When NdH2Br [R-3m] is calculated with an optimally tuned hybrid (PBE-based) (remark: 4f levels left out), the computed smallest vertical gap minus fundamental gap at the optimally tuned hybrid level is 0.19 eV, the SR exact-exchange weight from optimal tuning is 31.2 % and the spread of the Wannier function used for tuning is 2.17 Å².
We ran an optimally tuned hybrid (PBE-based, with a spin-orbit correction) on CrVO4-type VInO4 and found that its computed smallest vertical gap minus fundamental gap at the optimally tuned hybrid level is 0.00 eV.